First-principles data

When Cs2SnHgBr6 (R-3) is calculated with DFT (LDA) (remark: doubtful: the gap is so narrow that the bands may be inverted), the electron effective mass is 0.19 m_e. We ran optB88-vdW on the point defect In_Ge (site 5 of 8) in Sn3Ge8Si3 (Cm, #8) (1 in 16) (remark: doubtful: it includes the strain energy of another functional's geometry) and found that its energy of substitution is 0.34 eV. When ordered In0.8Al0.1Ga0.1P0.6Sb0.4 (C2, #5) is calculated with DFT (r2SCAN), the formation energy is -0.29 eV atom⁻¹. When N substituting for C in HfTa2AlC2 (P63/mmc) (1 in 16) is calculated with DFT (r2SCAN), the D(E) averaged from about 0.4 eV below to about 0.4 eV above EF is 0.264 states/eV per atom. When Ni4CuSe8 (F-43m, #216) is calculated with SevenNet-0 (machine-learned potential), the minimum optical phonon frequency ω_min at the Γ point (imaginary modes negative) is 40.17 cm⁻¹. We ran hybrid DFT (HSE06) on Si substituting for Sb in Sn2Sb2Se5 (P-3m1) (1 in 8) (remark: doubtful: it includes the strain energy of another functional's geometry) and found that its energy of substitution is 0.95 eV. When the point defect Au_Ag in SrMg4AgZn2 (R-3m, #166) (1 in 4) is calculated with DFT (LDA) (remark: doubtful: it includes the strain energy of another functional's geometry), the energy of substitution is -0.86 eV. When the point defect Pt_Ni⁰ (site 4 of 8) in FePtPd2Ni12 (Pmm2, #25) (32-atom cell, from the pure elements) is calculated with PET-OMat-S (machine-learned potential), the defect formation energy is -0.09 eV. We ran hybrid DFT (HSE06) on the (110) surface of Hf4Mn (I4/m) (10.9 Å film) and found that its electron work function is 3.75 eV. We ran DFT-PBEsol on the point defect S_O (site 2 of 2) in Sr5CaO6 (C2/m, #12) (1 in 24) and found that its energy of substitution is 2.51 eV. We ran r2SCAN+SOC on the point defect v_Mo⁰ (next to 8 Nb) in Nb4Mo5 (P-3m1, #164) (36-atom cell) and found that its D(E) averaged from about 0.4 eV below to about 0.4 eV above EF is 0.602 states/eV per atom. We ran DFT (LDA) on TiTaSi (P31m, #157) and found that its D(E) averaged from about 0.4 eV below to about 0.4 eV above EF is 0.788 states/eV per atom. When an ultrathin sheet of Zr2NbSe6 is calculated with rev-vdW-DF2 (remark: doubtful), the D(E) averaged from about 0.4 eV below to about 0.4 eV above EF is 0.456 states/eV per atom. We ran HSE12 on the (11-20) facet of barium metastannate (BaSnO3) (R-3, #148) (5.7 Å film) and found that its calculated E_gap is 4.47 eV. When bulk BaSnO3 (perovskite, Pm-3m) is measured, the band gap is 3.1 eV. When the (100) facet of Ba2CaS3 (Immm, #71) (4.3 Å film) is calculated with N12-SX, the electron affinity χ is 1.46 eV. We ran DFT (LDA) on Ca2YZn3 (P4/mmm, #123) (remark: doubtful: it includes the strain energy of another functional's geometry) and found that its formation energy is -0.26 eV atom⁻¹.